Calculated properties

r2SCAN+rVV10 run on Pu3Br7F (space group Cm) finished: total magnetic moment per atom = 0.0 μ_B/atom
r²SCAN run on Ti5TaC4 (space group C2/m) finished: total magnetic moment per atom = 0.0 μ_B/atom
r²SCAN run on BaV6O11 (space group P63/mmc) finished: total magnetic moment per atom = 0.6 μ_B/atom
r2SCAN+U+rVV10 run on MnV2Cl6 (space group C2/m) finished: total magnetic moment per atom = 0.0 μ_B/atom
r2SCAN+U run on CaV2O4 (space group P21/m) finished: total magnetic moment per atom = 0.0 μ_B/atom
r²SCAN run on TiTaO4 (space group Cmmm) finished: total magnetic moment per atom = 0.1 μ_B/atom
r2SCAN+rVV10 run on VSe5 (space group Cmcm) finished: total magnetic moment per atom = 0.0 μ_B/atom
r²SCAN run on SrMo2(PO4)3 (space group R-3c) finished: total magnetic moment per atom = 0.3 μ_B/atom
r2SCAN+rVV10 run on Cu2MoO4(SeO3) (space group P21/c) finished: total magnetic moment per atom = 0.0 μ_B/atom
r2SCAN+U+rVV10 run on Ti2IBr3 (space group Pmn21) finished: total magnetic moment per atom = 0.0 μ_B/atom
r2SCAN+U run on Ta2VO6 (space group P42/mnm) finished: total magnetic moment per atom = 0.0 μ_B/atom
r²SCAN run on Mn3V(PO4)6 (space group R3) finished: total magnetic moment per atom = 0.1 μ_B/atom